According to PBE0-D3(BJ)//ωB97X-D3(BJ), the polar dissociation of an isolated RhF(OH) molecule to Rh(OH)⁺ and F⁻ by electron impact (remark: not checked against measurements; a ground state's spin is unsure) has a 0 K thermochemical limit for the reaction of 9.41 eV.
At the ωB97M-V//ωB97X-D3(BJ) level, the polar dissociation of an isolated GeBr2I molecule to GeBrI⁺ and Br⁻ by electron impact (remark: not checked against measurements) shows a 0 K thermochemical limit for the reaction of 7.52 eV.
According to CCSD(T)//ωB97X-D3(BJ), the gas-phase dissociative electron attachment e⁻ + SiF2(OiPr) → SiF(OiPr) + F⁻ (remark: not checked against measurements) has a 0 K thermochemical limit for the reaction of 1.15 eV.
At the B2GP-PLYP-D3(BJ)//ωB97X-D3(BJ) level, the gas-phase ion-pair formation e⁻ + SnF4(thf) → SnF4⁻ + THF⁺ + e⁻ (thf: tetrahydrofuran) (remark: not checked against measurements) shows a 0 K thermochemical limit for the reaction of 7.97 eV.
According to B2GP-PLYP-D3(BJ)//ωB97X-D3(BJ), the gas-phase electron-impact dissociative ionization e + MoCl3I → MoCl3⁺ + I + 2e (remark: not checked against measurements) has a 0 K thermochemical limit for the reaction of 11.22 eV.
At the PBE0-D3(BJ)//ωB97X-D3(BJ) level, the gas-phase ion-pair formation e⁻ + 1-C4H8 → allyl⁺ + CH3⁻ + e⁻ (parent molecule: 1-butene, allyl: allyl radical) (remark: not checked against measurements) shows a 0 K thermochemical limit for the reaction of 11.30 eV.
At the B2GP-PLYP-D3(BJ)//ωB97X-D3(BJ) level, the gas-phase dissociative ionization e⁻ + ReO3H → ReO3 + H⁺ + 2 e⁻ (remark: not checked against measurements) shows a 0 K thermochemical limit for the reaction of 17.06 eV.
According to ωB97M-V//ωB97X-D3(BJ), the gas-phase ion-pair formation e⁻ + c-C5H10 → C5H9⁺ (SMILES [CH]1CCCC1) + H⁻ + e⁻ (parent molecule: cyclopentane) (remark: not checked against measurements) has a 0 K thermochemical limit for the reaction of 10.30 eV.
At the r²SCAN-D4//ωB97X-D3(BJ) level, the gas-phase dissociative electron attachment e⁻ + SbEtCl2 → SbCl2 + C2H5⁻ (remark: not checked against measurements) shows a 0 K thermochemical limit for the reaction of 2.60 eV.
According to ωB97M-V//ωB97X-D3(BJ), the gas-phase reaction e + Ni(NH2) → NH2⁺ + Ni + 2e (remark: not checked against measurements; the double hybrid and the other functionals disagree) has a 0 K thermochemical limit for the reaction of 13.95 eV.
At the ωB97M-V//ωB97X-D3(BJ) level, dissociative electron attachment to gas-phase AlH2(PH3) yielding AlH(PH3)⁻ + H (remark: not checked against measurements) shows a 0 K thermochemical limit for the reaction of 2.08 eV.
At the B2GP-PLYP-D3(BJ)//ωB97X-D3(BJ) level, the gas-phase dissociative electron attachment e⁻ + ZnCl(hfac) → Zn(hfac) + Cl⁻ (hfac: hexafluoroacetylacetonato) (remark: not checked against measurements) shows a 0 K thermochemical limit for the reaction of 0.87 eV.
At the CCSD(T)//ωB97X-D3(BJ) level, the gas-phase dissociative electron attachment e⁻ + AlH(NMe3) → Al(NMe3) + H⁻ (remark: not checked against measurements) shows a 0 K thermochemical limit for the reaction of 2.43 eV.
According to ωB97M-V//ωB97X-D3(BJ), the gas-phase dissociative ionization e⁻ + MoO(OMe)2 → Mo(OMe)2 + O⁺ + 2 e⁻ (remark: not checked against measurements; a ground state's spin is unsure) has a 0 K thermochemical limit for the reaction of 20.44 eV.
At the r²SCAN-D4//ωB97X-D3(BJ) level, the gas-phase dissociative electron attachment e⁻ + GeMe2(OMe)2 → GeMe2(OMe)⁻ + OCH3 (remark: not checked against measurements) shows a 0 K thermochemical limit for the reaction of 2.32 eV.
At the PBE0-D3(BJ)//ωB97X-D3(BJ) level, the gas-phase dissociative electron attachment e⁻ + GeH2(CF3) → GeH2 + CF3⁻ (remark: not checked against measurements) shows a 0 K thermochemical limit for the reaction of 0.57 eV.
According to r²SCAN-D4//ωB97X-D3(BJ), the gas-phase dissociative ionization e⁻ + SiMe3(SMe) → SiMe3⁺ + SMe + 2 e⁻ (remark: not checked against measurements) has a 0 K thermochemical limit for the reaction of 9.94 eV.
At the ωB97M-V//ωB97X-D3(BJ) level, the gas-phase dissociative ionization e⁻ + AlMe2(NSi2H6) → AlMe(NSi2H6) + CH3⁺ + 2 e⁻ (remark: not checked against measurements) shows a 0 K thermochemical limit for the reaction of 13.41 eV.
According to B2GP-PLYP-D3(BJ)//ωB97X-D3(BJ), dissociative electron attachment to gas-phase MoF4Cl yielding MoF4⁻ + Cl (remark: not checked against measurements) has a 0 K thermochemical limit for the reaction of 0.28 eV.
According to CCSD(T)//ωB97X-D3(BJ), the gas-phase dissociative electron attachment e⁻ + HCOOMe → OCH3⁻ + HCO (parent molecule: methyl formate) (remark: not checked against measurements) has a 0 K thermochemical limit for the reaction of 2.71 eV.
According to ωB97M-V//ωB97X-D3(BJ), the gas-phase dissociative ionization e⁻ + Ta(OH) → Ta + OH⁺ + 2 e⁻ (remark: not checked against measurements; includes a large, rough spin-orbit shift; an atom's spin-orbit lowering may be too small) has a 0 K thermochemical limit for the reaction of 17.65 eV.
According to PBE0-D3(BJ)//ωB97X-D3(BJ), electron-attachment-induced OH loss from gas-phase SO(OH)2 giving SO(OH)⁻ (parent molecule: sulfurous acid) (remark: not checked against measurements) has a 0 K thermochemical limit for the reaction of 2.13 eV.
At the r²SCAN-D4//ωB97X-D3(BJ) level, the gas-phase ion-pair formation e⁻ + Ti(NH2)3(NMe2) → Ti(NH2)2(NMe2)⁺ + NH2⁻ + e⁻ (remark: not checked against measurements) shows a 0 K thermochemical limit for the reaction of 9.02 eV.
At the ωB97M-V//ωB97X-D3(BJ) level, the gas-phase electron-impact dissociative ionization Ge(O)H2 + e⁻ → GeH2⁺ (weakly bound complex) + O + 2e⁻ (remark: not checked against measurements; unsure, as CCSD(T) disagrees) shows a 0 K thermochemical limit for the reaction of 13.14 eV.
At the PBE0-D3(BJ)//ωB97X-D3(BJ) level, the gas-phase dissociative electron attachment e⁻ + SiBr(OMe) → Si(OMe)⁻ + Br (remark: not checked against measurements) shows a 0 K thermochemical limit for the reaction of 3.37 eV.
According to CCSD(T)//ωB97X-D3(BJ), the gas-phase dissociative ionization e⁻ + P(OH)3 → P(OH)2⁺ + OH + 2 e⁻ (remark: not checked against measurements) has a 0 K thermochemical limit for the reaction of 11.63 eV.
At the PBE0-D3(BJ)//ωB97X-D3(BJ) level, the gas-phase dissociative ionization e⁻ + ReO2F3 → ReOF3 + O⁺ + 2 e⁻ (remark: not checked against measurements) shows a 0 K thermochemical limit for the reaction of 19.41 eV.
According to ωB97M-V//ωB97X-D3(BJ), the gas-phase dissociative electron attachment e⁻ + GaH(OEt) → GaH + OEt⁻ (remark: not checked against measurements) has a 0 K thermochemical limit for the reaction of 0.64 eV.
At the B2GP-PLYP-D3(BJ)//ωB97X-D3(BJ) level, the gas-phase dissociative electron attachment e⁻ + SnH(SiH3) → SnH⁻ + SiH3 (remark: not checked against measurements) shows a 0 K thermochemical limit for the reaction of 1.11 eV.
At the r²SCAN-D4//ωB97X-D3(BJ) level, the CuCl⁺ + CuCl⁻ ion-pair channel in electron collisions with gas-phase [CuCl]2 (remark: not checked against measurements) shows a 0 K thermochemical limit for the reaction of 10.64 eV.
According to B2GP-PLYP-D3(BJ)//ωB97X-D3(BJ), the gas-phase electron-impact dissociative ionization e + MoClBr4 → MoBr4⁺ + Cl + 2e (remark: not checked against measurements) has a 0 K thermochemical limit for the reaction of 10.15 eV.
According to ωB97M-V//ωB97X-D3(BJ), the polar dissociation of an isolated BBr2I molecule to BBr2⁺ and I⁻ by electron impact (remark: not checked against measurements) has a 0 K thermochemical limit for the reaction of 7.47 eV.